Computed values

We ran rVV10 on C₈H₆O₄ [P1̄] (remark: without LO-TO splitting) and found that its top zone-centre optical mode is 3157 cm^-1.
We ran GGA-PBEsol on Ti₂SiMoC₄ [P3m1] (remark: without LO-TO splitting) and found that its top zone-centre optical mode is 756 cm^-1.
We ran PET-OMAD-S (machine-learned potential) on Sc₄ZrCd₅ [P4/mmm] (remark: without LO-TO splitting) and found that its top zone-centre optical mode is 192 cm^-1.
We ran MACE-MPA-0 (machine-learned potential) on Fe₄PtAl₅ [P4/mmm] (remark: without LO-TO splitting) and found that its top zone-centre optical mode is 344 cm^-1.
When Sb₃Te₃O [P6₃/m] is calculated with MACE-MPA-0 (machine-learned potential) (remark: without LO-TO splitting), the top zone-centre optical mode is 334 cm^-1.
When YRh₂GaGe [P4/nmm] is calculated with GGA-PBEsol (remark: without LO-TO splitting), the top zone-centre optical mode is 286 cm^-1.
We ran PET-OMat-S (machine-learned potential) on VCo2Pb [Fm-3m] (remark: without LO-TO splitting) and found that its top zone-centre optical mode is 185 cm^-1.
When C₄H₄N₈O₂ [P2₁/c] (at a pressure of 3 GPa) is calculated with PET-OMAD-S+D3(BJ) (machine-learned potential) (remark: without LO-TO splitting), the top zone-centre optical mode is 3205 cm^-1.
When FePd₂Rh [I4̄m2] is calculated with GGA-PBEsol (remark: without LO-TO splitting), the top zone-centre optical mode is 232 cm^-1.
We ran HSE on Nb₂CuAl₃ [R3̄m] (remark: without LO-TO splitting) and found that its top zone-centre optical mode is 541 cm^-1.
When ordered Ge₀.₇₅Si₀.₂₅ [P2₁/m] is calculated with LDA (remark: without LO-TO splitting), the top zone-centre optical mode is 477 cm^-1.
We ran EAM (force field) on WMoCo [P3m1] (remark: without LO-TO splitting) and found that its top zone-centre optical mode is 225 cm^-1.